DFT results

rev-vdW-DF2 run on N on one Ti site 2.2 Å below the TiN(100) surface, N shifts off the site during geometry optimization finished: distance from N to the nearest Ti = 2.06 Å